V_O in a-In-Ga-Zn-O (In:Ga:Zn = 4:2:3), 168-atom supercell, sample 5
functional: HSE06 (relaxed in HSE06) + transition-state theory with r²SCAN prefactors
remark: a learned potential made the glass; not checked against measurements
base-10 logarithm of the defect diffusivity in cm²/s at 100 °C, Fermi energy at the conduction band edge, with trapping at charge 0: -21.9
base-10 logarithm of the defect diffusivity in cm²/s at 200 °C, Fermi energy at the conduction band edge, with trapping at charge 0: -17.5
base-10 logarithm of the defect diffusivity in cm²/s at 300 °C, Fermi energy at the conduction band edge, with trapping at charge 0: -14.6
base-10 logarithm of the defect diffusivity in cm²/s at 400 °C, Fermi energy at the conduction band edge, with trapping at charge 0: -12.6

interstitial H in amorphous InGaZnO4 of low density (5.53 g/cm³), 168-atom sample no. 4
functional: HISS + transition-state theory with r²SCAN prefactors
remark: a learned potential made the glass; the activation energy is too high, to judge by measurements; corrected for the glass's own relaxation
base-10 logarithm of the defect diffusivity in cm²/s at 100 °C, Fermi energy at the conduction band edge, with trapping at charge -1: -19.2
base-10 logarithm of the defect diffusivity in cm²/s at 200 °C, Fermi energy at the conduction band edge, with trapping at charge -1: -15.5
base-10 logarithm of the defect diffusivity in cm²/s at 300 °C, Fermi energy at the conduction band edge, with trapping at charge -1: -13.1
base-10 logarithm of the defect diffusivity in cm²/s at 400 °C, Fermi energy at the conduction band edge, with trapping at charge -1: -11.4

interstitial H in amorphous Ga-Zn-O with an Ga/Zn atomic ratio of 2/1, 168-atom supercell, sample 6
functional: HSE06 + transition-state theory with r²SCAN prefactors
remark: a learned potential made the glass; the activation energy is too high, to judge by measurements
base-10 logarithm of the defect diffusivity in cm²/s at 100 °C, Fermi energy at the conduction band edge, with trapping at charge -1: -18.7
base-10 logarithm of the defect diffusivity in cm²/s at 200 °C, Fermi energy at the conduction band edge, with trapping at charge -1: -15.0
base-10 logarithm of the defect diffusivity in cm²/s at 300 °C, Fermi energy at the conduction band edge, with trapping at charge -1: -12.6
base-10 logarithm of the defect diffusivity in cm²/s at 400 °C, Fermi energy at the conduction band edge, with trapping at charge -1: -10.9

H interstitial in amorphous In-Ga-Zn-O (In:Ga:Zn = 10:1:1), 177-atom supercell, sample 6
functional: DD-PBE0 + transition-state theory with r²SCAN prefactors
remark: a learned potential made the glass; the activation energy is too high, to judge by measurements
base-10 logarithm of the defect diffusivity in cm²/s at 100 °C in the +1 charge state: -17.7
base-10 logarithm of the defect diffusivity in cm²/s at 200 °C in the +1 charge state: -14.2
base-10 logarithm of the defect diffusivity in cm²/s at 300 °C in the +1 charge state: -12.0
base-10 logarithm of the defect diffusivity in cm²/s at 400 °C in the +1 charge state: -10.4

H interstitial in amorphous In-Ga-Zn-O (In:Ga:Zn = 2:1:1), mean of the samples
functional: HSE06 (relaxed in HSE06) + transition-state theory with r²SCAN prefactors
remark: a learned potential made the glass; the activation energy is too high, to judge by measurements
base-10 logarithm of the defect diffusivity in cm²/s at 100 °C, Fermi energy at the conduction band edge, with trapping at charge -1: -18.7
base-10 logarithm of the defect diffusivity in cm²/s at 200 °C, Fermi energy at the conduction band edge, with trapping at charge -1: -15.0
base-10 logarithm of the defect diffusivity in cm²/s at 300 °C, Fermi energy at the conduction band edge, with trapping at charge -1: -12.6
base-10 logarithm of the defect diffusivity in cm²/s at 400 °C, Fermi energy at the conduction band edge, with trapping at charge -1: -11.0

O-vacancy defect in an a-In-Zn-O film composition of In:Zn = 5:1 (atomic), 174-atom supercell, sample 1
functional: HISS + transition-state theory with r²SCAN prefactors
remark: a learned potential made the glass; not checked against measurements
base-10 logarithm of the defect diffusivity in cm²/s at 100 °C, Fermi energy at the conduction band edge, with trapping at charge 0: -17.5
base-10 logarithm of the defect diffusivity in cm²/s at 200 °C, Fermi energy at the conduction band edge, with trapping at charge 0: -14.1
base-10 logarithm of the defect diffusivity in cm²/s at 300 °C, Fermi energy at the conduction band edge, with trapping at charge 0: -11.9
base-10 logarithm of the defect diffusivity in cm²/s at 400 °C, Fermi energy at the conduction band edge, with trapping at charge 0: -10.4

interstitial H in amorphous Ga-Zn oxide (Ga:Zn = 1:2), 156-atom sample no. 7
functional: HSE06 + transition-state theory with r²SCAN prefactors
remark: a learned potential made the glass; the activation energy is too high, to judge by measurements
base-10 logarithm of the defect diffusivity in cm²/s at 100 °C, Fermi energy at the conduction band edge, with trapping at charge -1: -20.6
base-10 logarithm of the defect diffusivity in cm²/s at 200 °C, Fermi energy at the conduction band edge, with trapping at charge -1: -16.5
base-10 logarithm of the defect diffusivity in cm²/s at 300 °C, Fermi energy at the conduction band edge, with trapping at charge -1: -13.8
base-10 logarithm of the defect diffusivity in cm²/s at 400 °C, Fermi energy at the conduction band edge, with trapping at charge -1: -12.0

interstitial H in amorphous Ga-Zn-O with an Ga/Zn atomic ratio of 1/1, mean of the samples
functional: HSE06 (relaxed in HSE06) + transition-state theory with r²SCAN prefactors
remark: a learned potential made the glass; the activation energy is too high, to judge by measurements
base-10 logarithm of the defect diffusivity in cm²/s at 100 °C, Fermi energy at the conduction band edge, with trapping at charge -1: -17.5
base-10 logarithm of the defect diffusivity in cm²/s at 200 °C, Fermi energy at the conduction band edge, with trapping at charge -1: -14.1
base-10 logarithm of the defect diffusivity in cm²/s at 300 °C, Fermi energy at the conduction band edge, with trapping at charge -1: -11.9
base-10 logarithm of the defect diffusivity in cm²/s at 400 °C, Fermi energy at the conduction band edge, with trapping at charge -1: -10.3

interstitial H in amorphous In-Ga-O with an In/Ga atomic ratio of 1/5, mean of the samples
functional: r²SCAN + transition-state theory
remark: a learned potential made the glass; the activation energy is too high, to judge by measurements
base-10 logarithm of the defect diffusivity in cm²/s at 100 °C in the +1 charge state: -19.5
base-10 logarithm of the defect diffusivity in cm²/s at 200 °C in the +1 charge state: -15.7
base-10 logarithm of the defect diffusivity in cm²/s at 300 °C in the +1 charge state: -13.2
base-10 logarithm of the defect diffusivity in cm²/s at 400 °C in the +1 charge state: -11.5

V_O in a-In-Ga-Zn-O (In:Ga:Zn = 1:1:4), mean of the samples
functional: HSE06 + transition-state theory with r²SCAN prefactors
remark: a learned potential made the glass; not checked against measurements
base-10 logarithm of the defect diffusivity in cm²/s at 100 °C, Fermi energy at the conduction band edge, with trapping at charge 0: -21.8
base-10 logarithm of the defect diffusivity in cm²/s at 200 °C, Fermi energy at the conduction band edge, with trapping at charge 0: -17.4
base-10 logarithm of the defect diffusivity in cm²/s at 300 °C, Fermi energy at the conduction band edge, with trapping at charge 0: -14.6
base-10 logarithm of the defect diffusivity in cm²/s at 400 °C, Fermi energy at the conduction band edge, with trapping at charge 0: -12.6

H interstitial in amorphous In-Ga-Zn-O (In:Ga:Zn = 1:2:1), 171-atom supercell, sample 6
functional: DD-PBE0 + transition-state theory with r²SCAN prefactors
remark: a learned potential made the glass; the activation energy is too high, to judge by measurements
base-10 logarithm of the defect diffusivity in cm²/s at 300 °C, Fermi energy at the conduction band edge, with trapping at charge -1: -12.6
base-10 logarithm of the defect diffusivity in cm²/s at 400 °C, Fermi energy at the conduction band edge, with trapping at charge -1: -11.0

interstitial H in amorphous In-Ga-O with an In/Ga atomic ratio of 3/1, 180-atom supercell, sample 5
functional: HSE06 + transition-state theory with r²SCAN prefactors
remark: a learned potential made the glass; the activation energy is too high, to judge by measurements
base-10 logarithm of the defect diffusivity in cm²/s at 100 °C in the +1 charge state: -22.3
base-10 logarithm of the defect diffusivity in cm²/s at 200 °C in the +1 charge state: -17.8
base-10 logarithm of the defect diffusivity in cm²/s at 300 °C in the +1 charge state: -14.9
base-10 logarithm of the defect diffusivity in cm²/s at 400 °C in the +1 charge state: -12.9

H interstitial in amorphous In-Ga-Zn-O (In:Ga:Zn = 1:4:1), 174-atom supercell, sample 2
functional: HSE06 (relaxed in HSE06) + transition-state theory with r²SCAN prefactors
remark: a learned potential made the glass; the activation energy is too high, to judge by measurements
base-10 logarithm of the defect diffusivity in cm²/s at 100 °C in the +1 charge state: -19.8
base-10 logarithm of the defect diffusivity in cm²/s at 200 °C in the +1 charge state: -16.0
base-10 logarithm of the defect diffusivity in cm²/s at 300 °C in the +1 charge state: -13.5
base-10 logarithm of the defect diffusivity in cm²/s at 400 °C in the +1 charge state: -11.8

O-vacancy defect in an a-Ga-Zn-O film composition of Ga:Zn = 1:5 (atomic), mean of the samples
functional: HSE06 (relaxed in HSE06) + transition-state theory with r²SCAN prefactors
remark: a learned potential made the glass; not checked against measurements
base-10 logarithm of the defect diffusivity in cm²/s at 100 °C in the +2 charge state: -21.9
base-10 logarithm of the defect diffusivity in cm²/s at 200 °C in the +2 charge state: -17.6
base-10 logarithm of the defect diffusivity in cm²/s at 300 °C in the +2 charge state: -14.8
base-10 logarithm of the defect diffusivity in cm²/s at 400 °C in the +2 charge state: -12.8

O-vacancy defect in an a-In-Ga-O film composition of In:Ga = 1:1 (atomic), 180-atom supercell, sample 5
functional: DD-PBE0 + transition-state theory with r²SCAN prefactors
remark: a learned potential made the glass; not checked against measurements
base-10 logarithm of the defect diffusivity in cm²/s at 100 °C, Fermi energy at the conduction band edge, with trapping at charge 0: -19.4
base-10 logarithm of the defect diffusivity in cm²/s at 200 °C, Fermi energy at the conduction band edge, with trapping at charge 0: -15.7
base-10 logarithm of the defect diffusivity in cm²/s at 300 °C, Fermi energy at the conduction band edge, with trapping at charge 0: -13.3
base-10 logarithm of the defect diffusivity in cm²/s at 400 °C, Fermi energy at the conduction band edge, with trapping at charge 0: -11.6

O-vacancy defect in an a-Ga-Zn-O film composition of Ga:Zn = 5:1 (atomic), 174-atom supercell, sample 7
functional: r²SCAN + transition-state theory
remark: a learned potential made the glass; not checked against measurements
base-10 logarithm of the defect diffusivity in cm²/s at 100 °C in the +2 charge state: -20.0
base-10 logarithm of the defect diffusivity in cm²/s at 200 °C in the +2 charge state: -16.1
base-10 logarithm of the defect diffusivity in cm²/s at 300 °C in the +2 charge state: -13.6
base-10 logarithm of the defect diffusivity in cm²/s at 400 °C in the +2 charge state: -11.9

O-vacancy defect in an a-In-Zn-O film composition of In:Zn = 1:2 (atomic), 156-atom supercell, sample 6
functional: HSE06 + transition-state theory with r²SCAN prefactors
remark: a learned potential made the glass; not checked against measurements; the highest saddle's energy is only estimated
base-10 logarithm of the defect diffusivity in cm²/s at 100 °C in the +2 charge state: -17.7
base-10 logarithm of the defect diffusivity in cm²/s at 200 °C in the +2 charge state: -14.0
base-10 logarithm of the defect diffusivity in cm²/s at 300 °C in the +2 charge state: -11.7
base-10 logarithm of the defect diffusivity in cm²/s at 400 °C in the +2 charge state: -10.2

O-vacancy defect in an a-In-Ga-O film composition of In:Ga = 1:2 (atomic), 180-atom supercell, sample 7
functional: HSE06 + transition-state theory with r²SCAN prefactors
remark: a learned potential made the glass; not checked against measurements
base-10 logarithm of the defect diffusivity in cm²/s at 100 °C, Fermi energy at the conduction band edge, with trapping at charge 0: -27.5
base-10 logarithm of the defect diffusivity in cm²/s at 200 °C, Fermi energy at the conduction band edge, with trapping at charge 0: -21.9
base-10 logarithm of the defect diffusivity in cm²/s at 300 °C, Fermi energy at the conduction band edge, with trapping at charge 0: -18.3
base-10 logarithm of the defect diffusivity in cm²/s at 400 °C, Fermi energy at the conduction band edge, with trapping at charge 0: -15.7

O-vacancy defect in an a-In-Zn-O film composition of In:Zn = 1:1 (atomic), 162-atom supercell, sample 6
functional: HISS + transition-state theory with r²SCAN prefactors
remark: a learned potential made the glass; not checked against measurements
base-10 logarithm of the defect diffusivity in cm²/s at 100 °C, Fermi energy at the conduction band edge, with trapping at charge 0: -19.8
base-10 logarithm of the defect diffusivity in cm²/s at 200 °C, Fermi energy at the conduction band edge, with trapping at charge 0: -15.8
base-10 logarithm of the defect diffusivity in cm²/s at 300 °C, Fermi energy at the conduction band edge, with trapping at charge 0: -13.2
base-10 logarithm of the defect diffusivity in cm²/s at 400 °C, Fermi energy at the conduction band edge, with trapping at charge 0: -11.5